Computed values

compound	symmetry	theory	result
Ca2Zn12Ga5	R-3m	DFT (r2SCAN)	EFG V_zz (Ca) 0.29 ×10²¹ V/m²; Ca-site field-gradient asymmetry parameter 0.00; magnitude of e²qQ/h at the Ca site 0.289 MHz; highest Ca NQR frequency 0.062 MHz
antiperovskite manganese copper nitride	-	DFT (r2SCAN)	Im ε_inter at ħω = 0.5 eV 16; Im ε_inter at ħω = 0.75 eV 22; Im ε_inter at ħω = 1 eV 18; Im ε_inter at ħω = 1.25 eV 14; Im ε_inter at ħω = 1.5 eV 13; Im ε_inter at ħω = 2 eV 17
CmAs	Fm-3m	r2SCAN+rVV10	logarithmic volume derivative of the magnetic moment 0.01; incompressibility K 76.7 GPa
MoO(AsO4)	P4/n	r2SCAN+U+rVV10	formation energy from the elements -1.7 eV/atom